DFT results

When Pt3Si (space group C2/m) (+1.5% biaxial strain in the (001) plane) is calculated with DFT-r2SCAN, the mean atomic volume is 15.1 Å3/atom.

We ran DFT-r2SCAN on β-Ta2N (-1.2% uniaxial strain along [1-100]) and found that its mean atomic volume is 13.2 Å3/atom.